First-principles data

C16H14F2N2O2 (space group P-1, No. 2) / r²SCAN+rVV10 / distance to the next valence band: 0.18 eV
C20H12F6O4 (space group P-1, No. 2) / HSE / theoretical band gap: 3.1 eV
Y12Co5Bi (space group Immm, No. 71) / r²SCAN / mean Bader charge (Co): -2.13 e / mean Bader charge (Bi): -2.03 e
Ni21Sb2P6 (space group Fm-3m, No. 225) / r²SCAN / nearest neighbours (Ni–P): 2.15 Å / nearest neighbours (Ni–Ni): 2.37 Å / nearest neighbours (Ni–Sb): 2.53 Å